Computed values

Sn4Se7S in Cm; r2SCAN+rVV10 (remark: doubtful); electron effective mass: 0.31 mₑ
Ga2AlNAs2 in I-4m2; HSE06 hybrid DFT; electron effective mass: 0.11 mₑ
Li2NaInCl6 in R3, No. 146, ε_biax = -2.4% in the (10-10) plane; GGA-PBEsol; minimum optical phonon frequency ω_min at the Γ point (imaginary modes negative): 88.60 cm^-1
Rb2Ba2AsSb in P4mm, No. 99; r2SCAN meta-GGA (remark: doubtful); harmonic mean of the directional hole effective masses: 1.257 mₑ